Computed values

At the r²SCAN level, In₂Pd₉Ti (P4/mmm) shows an average Bader volume of Ti of 9.6 Å³, an average Bader volume of Pd of 16.5 Å³ and an average Bader volume of In of 14.7 Å³.
According to r2SCAN+rVV10, V₂SrF₁₂ (P4̄m2) has a ∂E_g/∂p of -7.3 meV/GPa, a theoretical band-gap deformation potential dE_g/d ln V of 0.14 eV, a theoretical change in the smallest direct energy gap per unit volumetric strain of 0.12 eV and a bulk modulus of elasticity of 19.9 GPa.
According to r2SCAN+rVV10, HfAuBa₂Se₅ (Cmc2₁) has a formation energy of -1.6 eV atom⁻¹.
At the r2SCAN+rVV10 level, C₅H₆N₂OSe (P2₁/c) shows a d_NN(H–N) of 1.03 Å, a d_NN(C–H) of 1.08 Å, a d_NN(C–O) of 1.24 Å, a d_NN(C–N) of 1.35 Å, a closest C–C contact distance of 1.36 Å and a d_NN(C–Se) of 1.83 Å.